First-principles data

r2SCAN run on Fe3GaSi2 [P-3m1] finished: bulk modulus K = 252 GPa
r2SCAN+rVV10 run on NaSCN [Pnma] finished: bulk modulus K = 19 GPa
r2SCAN run on MnTi3B4 [Pmmm] finished: bulk modulus K = 219 GPa
r2SCAN run on Mn2CoAl2B2 [Cmmm] finished: bulk modulus K = 147 GPa
r2SCAN run on CuRh2Ti [P4/mmm] finished: bulk modulus K = 220 GPa
r2SCAN run on Mo5As4 [I4/m] finished: bulk modulus K = 162 GPa
r2SCAN run on Ba4Ir2O9 [P321] finished: bulk modulus K = 87 GPa
r2SCAN run on monoclinic ScOF [P21/c] finished: bulk modulus K = 156 GPa